Computed values

Compound	Symmetry	System	Functional	Work function [eV]
Ti2TaFe	P4/mmm	(110) surface, 12.6 Å film	optB86b-vdW	4.40
Ba₂PdGe (barium palladium germanide)	R3m, no. 160	(11-20) slab, d_slab = 6.7 Å	r²SCAN+SOC	2.59
TiMo3	Fm-3m	(110) surface, 11.0 Å film	r²SCAN	4.51
RuIr₃ intermetallic	P4/mmm, no. 123	(110) slab, d_slab = 3.8 Å	mBEEF	5.68